Q: What does RPBE at r²SCAN's lattice give for a vacant aluminum site complexed with a boron atom occupying an aluminum lattice site in wurtzite AlN (P63mc) (charge state -1, C1 symmetry)?
A: The smallest bond length r(B–N) at the defect centre is 1.573 Å.